BaLaSi2 in Cmcm was studied in PET-MAD-S 1.6 (machine-learned potential), where its formation energy equals -0.7 eV per atom.